Calculated properties

HSE06 run on InBiO2 [P63/mmc], -3.6% biaxial strain in the (11-20) plane, other dimensions held finished: calculated band gap = 0.0 eV
HSE06 run on tantala [Cmmm], +2% biaxial strain in the (001) plane finished: calculated band gap = 3.6 eV; vs observed: unstrained Ta2O5 (phase not stated): band gap 4.2 eV (300 K)